DFT results

Cu3FeO6 in Ia-3 by r²SCAN+U => maximum on-site magnetic moment 3.51 Bohr magnetons, spontaneous magnetization 0.58 T, magnitude of the spin polarisation of the Fermi-level density of states 100 %, energy advantage of parallel spin alignment over the best alternative arrangement 9 meV per magnetic atom
TiW2O7 in Pbam by r²SCAN+U+rVV10 => maximum on-site magnetic moment 0.39 Bohr magnetons, spontaneous magnetization 0.00 T, magnitude of the spin polarisation of the Fermi-level density of states 0.00 %, energy advantage of parallel spin alignment over the best alternative arrangement -8 meV per magnetic atom
CsVF3 in P63/mmc by r²SCAN+U => maximum on-site magnetic moment 2.31 Bohr magnetons, spontaneous magnetization 0.00 T, energy advantage of parallel spin alignment over the best alternative arrangement -38 meV per magnetic atom
MnFe in Pmmn by r²SCAN => maximum on-site magnetic moment 3.31 Bohr magnetons, spontaneous magnetization 0.00 T, magnitude of the spin polarisation of the Fermi-level density of states 0.00 %, energy advantage of parallel spin alignment over the best alternative arrangement -128 meV per magnetic atom
NiCoMnMo4B7N7SeS7Cl6 in P3 by r²SCAN+rVV10 (remark: the magnetic order is undecided) => maximum on-site magnetic moment 4.48 Bohr magnetons, spontaneous magnetization 0.00 T, energy advantage of parallel spin alignment over the best alternative arrangement -3 meV per magnetic atom
MgV3O8 in P21/c by r²SCAN+U (remark: the magnetic order is undecided) => maximum on-site magnetic moment 0.70 Bohr magnetons, spontaneous magnetization 0.08 T, energy advantage of parallel spin alignment over the best alternative arrangement 0.0 meV per magnetic atom
LiY4Co3C4 in Fmmm by r²SCAN => maximum on-site magnetic moment 1.60 Bohr magnetons, spontaneous magnetization 0.00 T, magnitude of the spin polarisation of the Fermi-level density of states 0.00 %, energy advantage of parallel spin alignment over the best alternative arrangement -64 meV per magnetic atom
Y2CoVN4 in P21/c by r²SCAN => maximum on-site magnetic moment 1.55 Bohr magnetons, spontaneous magnetization 0.00 T, magnitude of the spin polarisation of the Fermi-level density of states 0.00 %, energy advantage of parallel spin alignment over the best alternative arrangement -5 meV per magnetic atom
CaMgCo2N2 in P-4m2 by PBEsol => maximum on-site magnetic moment 0.67 Bohr magnetons, spontaneous magnetization 0.00 T, magnitude of the spin polarisation of the Fermi-level density of states 0.00 %, energy advantage of parallel spin alignment over the best alternative arrangement -9 meV per magnetic atom
Ti4In3B2 in Pm by r²SCAN => maximum on-site magnetic moment 1.04 Bohr magnetons, spontaneous magnetization 0.00 T, magnitude of the spin polarisation of the Fermi-level density of states 0.00 %
WSeF2 in Cmcm by r²SCAN+U+rVV10 => maximum on-site magnetic moment 1.42 Bohr magnetons, spontaneous magnetization 0.00 T, energy advantage of parallel spin alignment over the best alternative arrangement -60 meV per magnetic atom
Fe6Pd in C2/m by r²SCAN => maximum on-site magnetic moment 2.96 Bohr magnetons, spontaneous magnetization 2.32 T, magnitude of the spin polarisation of the Fermi-level density of states 41 %, energy advantage of parallel spin alignment over the best alternative arrangement 126 meV per magnetic atom